Calculated properties

| compound | space group | theory | theoretical energy band gap [eV] |
|---|---|---|---|
| Al3Fe2NiU3 | P-62m | vdW-DF-cx+SOC | 0.00 |
| BaCuMg | P4/nmm | hybrid DFT (HSE06) | 0.00 |